First-principles data

Calculations on amorphous SiAlCaON (26.2 at.% Si, 9.1 at.% Al, 2.7 at.% Ca, 48.3 at.% O and 13.6 at.% N) with r2SCAN with HSE06's shift (remark: a learned potential made the glass) yield a calculated E_Tauc of 5.77 eV and a RI at 633 nm of 1.641.

With r2SCAN with HSE06's shift, we obtain for amorphous Ag–Sb–Se (15 at.% Ag, 35 at.% Sb and 50 at.% Se) (remark: a learned potential made the glass; this method failed a lab check: Tauc gap, between like materials) a calculated E_Tauc of 0.954 eV.

With r2SCAN meta-GGA, we obtain for amorphous Zr–Ca–Co (73 at.% Zr, 19 at.% Ca and 8 at.% Co) (remark: a learned potential made the glass) a mass density ρm of 5.205 g/cm^3, an average number of nearest neighbors per atom of 12.0, a mean bond length of 3.255 Å and a ΔE_form of 0.168 eV per atom.

With r2SCAN with HSE06's shift, we obtain for amorphous Ge–As–Sb–Se (28 at.% Ge, 22 at.% As, 5 at.% Sb and 45 at.% Se) (remark: a learned potential made the glass) a RI at 1550 nm of 3.213.

Calculations on amorphous aluminum hafnium lanthanum oxide (Hf/(Al+Hf+La) = 0.19, La/(Al+Hf+La) = 0.05) with r2SCAN with HSE06's shift (remark: a learned potential made the glass) yield a calculated E_Tauc of 6.02 eV and a RI at 633 nm of 1.785.

Calculations on amorphous Sn52Si28W20 oxide with r2SCAN meta-GGA (remark: a learned potential made the glass) yield a static relative permittivity of 11.0.

With r2SCAN+D3, we obtain for amorphous Ge–As–Sb–S (34 at.% Ge, 19 at.% As, 7 at.% Sb and 40 at.% S) (remark: a learned potential made the glass) an energy of formation per atom of -0.109 eV per atom.

Calculations on amorphous Ge–As–Te (24 at.% Ge, 46 at.% As and 30 at.% Te) with r2SCAN+rVV10 (remark: a learned potential made the glass) yield a mass density ρm of 5.157 g/cm^3, a Young modulus of 28.6 GPa, an average number of nearest neighbors per atom of 2.94, a mean bond length of 2.558 Å and a ΔE_form of 0.0863 eV per atom.

Calculations on amorphous SiZrON (34.6 at.% Si, 6.6 at.% Zr, 11.8 at.% O and 47.1 at.% N) with r2SCAN with HSE06's shift (remark: a learned potential made the glass) yield a calculated E_Tauc of 3.64 eV and a RI at 633 nm of 2.086.

With r2SCAN meta-GGA, we obtain for amorphous hafnium niobium titanium lanthanum oxide (Nb/(Hf+Nb+Ti+La) = 0.27, Ti/(Hf+Nb+Ti+La) = 0.23, La/(Hf+Nb+Ti+La) = 0.2) (remark: a learned potential made the glass) a static relative permittivity of 22.3.

With r2SCAN+rVV10, we obtain for amorphous Ge–Te–Se (8 at.% Ge, 33 at.% Te and 59 at.% Se) (remark: a learned potential made the glass) a mass density ρm of 4.834 g/cm^3, a Young modulus of 15.9 GPa, an average number of nearest neighbors per atom of 2.24, a mean bond length of 2.520 Å and a ΔE_form of 0.0274 eV per atom.

With r2SCAN meta-GGA, we obtain for amorphous Ca70Zr30 (remark: a learned potential made the glass) a mass density ρm of 2.479 g/cm^3, an average number of nearest neighbors per atom of 12.2, a mean bond length of 3.722 Å and a ΔE_form of 0.192 eV per atom.

With r2SCAN with HSE06's shift, we obtain for amorphous tantalum titanium bismuth tellurium oxide (Ti/(Ta+Ti+Bi+Te) = 0.31, Te/(Ta+Ti+Bi+Te) = 0.21, Bi/(Ta+Ti+Bi+Te) = 0.17) (remark: a learned potential made the glass) a calculated E_Tauc of 3.88 eV and a RI at 633 nm of 2.267.

With r2SCAN with HSE06's shift, we obtain for amorphous SiON (37.2 at.% Si, 39.6 at.% O and 23.2 at.% N) (remark: a learned potential made the glass) a calculated E_Tauc of 5.35 eV and a RI at 633 nm of 1.709.

Calculations on amorphous As–Se (46 at.% As and 54 at.% Se) with r2SCAN+rVV10 (remark: a learned potential made the glass) yield a mass density ρm of 4.427 g/cm^3, a Young modulus of 16.7 GPa, an average number of nearest neighbors per atom of 2.46, a mean bond length of 2.435 Å and a ΔE_form of -0.0272 eV per atom.

With a learned potential, we obtain for amorphous Ge–As–S (13 at.% Ge, 24 at.% As and 63 at.% S) a ρ_mass of 2.724 g/cm^3, a number density (ρN) of 34.45 atoms/nm³ and an average number of nearest neighbors per atom of 2.507.

With r2SCAN+rVV10, we obtain for amorphous Ge–Te–Se (30 at.% Ge, 22 at.% Te and 48 at.% Se) (remark: a learned potential made the glass) a mass density ρm of 4.597 g/cm^3, a Young modulus of 17.5 GPa, an average number of nearest neighbors per atom of 2.62, a mean bond length of 2.464 Å and a ΔE_form of -0.118 eV per atom.

Calculations on amorphous Ge–Te–Se–S (18 at.% Ge, 32 at.% Te, 18 at.% Se and 32 at.% S) with r2SCAN+rVV10 (remark: a learned potential made the glass) yield a mass density ρm of 4.186 g/cm^3, a Young modulus of 17.0 GPa, an average number of nearest neighbors per atom of 2.43, a mean bond length of 2.425 Å and a ΔE_form of -0.0903 eV per atom.

With r2SCAN meta-GGA, we obtain for amorphous Ge–Se (16 at.% Ge and 84 at.% Se) (remark: a learned potential made the glass) a static relative permittivity of 8.01.

With r2SCAN meta-GGA, we obtain for amorphous Co–Fe–Y (44 at.% Co, 40 at.% Fe and 16 at.% Y) (remark: a learned potential made the glass) a mass density ρm of 7.150 g/cm^3, an average number of nearest neighbors per atom of 12.2, a mean bond length of 2.711 Å and a ΔE_form of 0.0316 eV per atom.

With r2SCAN+rVV10, we obtain for amorphous Sb40As15Se33Te12 (remark: a learned potential made the glass) a mass density ρm of 5.491 g/cm^3, a Young modulus of 22.6 GPa, an average number of nearest neighbors per atom of 2.71, a mean bond length of 2.707 Å and a ΔE_form of -0.0605 eV per atom.

With r2SCAN with HSE06's shift, we obtain for amorphous silicon yttrium boron oxide (Y/(Si+Y+B) = 0.37, B/(Si+Y+B) = 0.25) (remark: a learned potential made the glass) a calculated E_Tauc of 6.60 eV and a RI at 633 nm of 1.694.

Calculations on amorphous Si₀.₃₀₃C₀.₄₇N₀.₂₂₇:H (34 at.% H, density 2.507 g/cm³) with r2SCAN with HSE06's shift (remark: a learned potential made the glass; this method failed a lab check: refractive index) yield a RI at 633 nm of 2.148.

Calculations on amorphous C at 3.044 g/cm³ with r2SCAN+rVV10 (remark: a learned potential made the glass) yield a Young modulus of 668 GPa, an average number of nearest neighbors per atom of 3.65, a mean bond length of 1.516 Å, a ΔE_form of 0.640 eV per atom and a P of 7.8 GPa.

With r2SCAN meta-GGA, we obtain for amorphous tantalum silicon aluminum oxide (Si/(Ta+Si+Al) = 0.33, Al/(Ta+Si+Al) = 0.22) (remark: a learned potential made the glass) an energy of formation per atom of -2.96 eV per atom.

Calculations on amorphous SiZrON (28.1 at.% Si, 9.4 at.% Zr, 37.5 at.% O and 25 at.% N) with r2SCAN+rVV10 (remark: a learned potential made the glass) yield a mass density ρm of 3.406 g/cm^3, a Young modulus of 129 GPa, a mean number of nearest neighbours around a cation of 4.44, a mean bond length of 1.834 Å and a ΔE_form of -2.27 eV per atom.

With r2SCAN+rVV10, we obtain for amorphous Zn58Ge22W20 oxide (remark: a learned potential made the glass) a mass density ρm of 5.562 g/cm^3, a Young modulus of 64.5 GPa, a mean number of nearest neighbours around a cation of 4.49, a mean bond length of 1.907 Å and a ΔE_form of -1.83 eV per atom.

With r2SCAN with HSE06's shift, we obtain for amorphous Ge–Te–Se–S (30 at.% Ge, 20 at.% Te, 5 at.% Se and 45 at.% S) (remark: a learned potential made the glass; this method failed a lab check: Tauc gap, between like materials) a calculated E_Tauc of 1.28 eV.

With r2SCAN meta-GGA, we obtain for amorphous Fe–P (83 at.% Fe and 17 at.% P) (remark: a learned potential made the glass) a mass density ρm of 7.198 g/cm^3, an average number of nearest neighbors per atom of 12.4, a mean bond length of 2.573 Å and a ΔE_form of -0.0738 eV per atom.

With r2SCAN meta-GGA, we obtain for amorphous Fe–Co–Ta–B (39 at.% Fe, 31 at.% Co, 10 at.% Ta and 20 at.% B) (remark: a learned potential made the glass) a mass density ρm of 9.221 g/cm^3, an average number of nearest neighbors per atom of 12.1, a mean bond length of 2.493 Å and a ΔE_form of -0.0124 eV per atom.

With r2SCAN with HSE06's shift, we obtain for amorphous Hf66Al19Si15 oxynitride with 50% N (remark: a learned potential made the glass) a calculated E_Tauc of 3.47 eV and a RI at 633 nm of 2.277.

Calculations on amorphous Ge–Sb–Te–Se (13 at.% Ge, 25 at.% Sb, 42 at.% Te and 20 at.% Se) with r2SCAN with HSE06's shift (remark: a learned potential made the glass) yield a RI at 1550 nm of 4.019.